Simulation summary

Ca2AgF6 (space group P-1) by r2SCAN => bulk modulus 71 GPa
As$_{4}$Ca$_{3}$Rh$_{2}$ (space group #12) by r2SCAN => bulk modulus 63 GPa
GaCr3TiSe8 (space group R3m) by r2SCAN => bulk modulus 57 GPa
SeTe$_{2}$Zn$_{3}$ (space group #9) by r²SCAN+rVV10 => bulk modulus 57 GPa
NZnZr$_{3}$ (space group #63) by r2SCAN => bulk modulus 141 GPa
Fe$_{2}$O$_{5}$Sr$_{2}$ (space group #46) by r²SCAN+U => bulk modulus 128 GPa
B$_{2}$BiO$_{6}$Sr (space group #15) by r2SCAN => bulk modulus 90 GPa
MoFeSbO6 (space group P42nm, #102) by r²SCAN+U => bulk modulus 203 GPa